First-principles data

crystal & case & functional & shortest F–Al bond length, q = +2 [Å] & F displacement from the ideal lattice site, charge state +2 [Å] & shortest F–Al bond length, q = 0 [Å] & F displacement from the ideal lattice site, charge state 0 [Å] \\
\hline
AlAs & arsenic-site fluorine & r²SCAN & 1.92 & 0.92 & 1.88 & 1.27 \\